Calculated properties

Q: What does CCSD(T)//ωB97X-D3(BJ) give for SiBr3⁻ production from Si2Br6 by gas-phase dissociative attachment (neutral fragment SiBr3) (parent molecule: hexabromodisilane) (remark: not checked against measurements)?
A: The thermochemical threshold Eth(0 K) is 0.09 eV.

Task: estimate the B2GP-PLYP-D3(BJ)//ωB97X-D3(BJ) result for the gas-phase dipolar dissociation e⁻ + Cr(C6H6)(CO)3 → Cr(C6H6)(CO)2⁻ + CO⁺ + e⁻ (remark: not checked against measurements; the double hybrid and the other functionals disagree; spin-contaminated).
Answer: thermochemical threshold Eth(0 K) 16.64 eV